DFT results

Nb2Rh9Zn (No. 123), point defect Va_{Rh}⁰ (site 1 of 4), cell size N_atoms = 48 by r2SCAN+SOC => density of states N(E) averaged over approximately E_F ± 0.4 eV 0.828 states/eV per atom
C4MoSiW2 (No. 156), point defect N_{C} (next to 3 Mo and 1 W), 1 out of 16 by v2-sregTM => density of states N(E) averaged over approximately E_F ± 0.4 eV 0.469 states/eV per atom
InScTe2 (No. 160) by SG4 => density of states N(E) averaged over approximately E_F ± 0.4 eV 0.241 states/eV per atom
Ta2WMo (F-43m), neutral W vacancy, 32-atom cell by AM05 => density of states N(E) averaged over approximately E_F ± 0.4 eV 0.822 states/eV per atom
Co3MnSe4 (No. 215) by PBEsol => density of states N(E) averaged over approximately E_F ± 0.4 eV 0.879 states/eV per atom, near-E_F spin polarization -4.63 %, largest local spin magnetic moment μ_spin 1.355 Bohr magnetons
Mg2NSnY (No. 123), point defect C_{i}⁰, cell size N_atoms = 30 by PBEsol => density of states N(E) averaged over approximately E_F ± 0.4 eV 0.119 states/eV per atom
Ca2RuZn3 (No. 166), point defect La_{Ca}, 1 out of 8 by PBEsol => density of states N(E) averaged over approximately E_F ± 0.4 eV 0.541 states/eV per atom
PdTa5 (No. 2) by HSE06 => density of states N(E) averaged over approximately E_F ± 0.4 eV 0.568 states/eV per atom
Al3Ru8Ti5 (No. 10) by r2SCAN => density of states N(E) averaged over approximately E_F ± 0.4 eV 0.413 states/eV per atom
ordered Sc2S0.5Se2.5 (No. 12) by r2SCAN+rVV10+SOC => density of states N(E) averaged over approximately E_F ± 0.4 eV 0.111 states/eV per atom
AsS2Sc4Si (No. 10), point defect Va_{Si}⁰, cell size N_atoms = 32 by PBEsol => density of states N(E) averaged over approximately E_F ± 0.4 eV 0.347 states/eV per atom
InNbTa (No. 107), point defect Va_{Ta}⁰, cell size N_atoms = 27 by r2SCAN => density of states N(E) averaged over approximately E_F ± 0.4 eV 0.752 states/eV per atom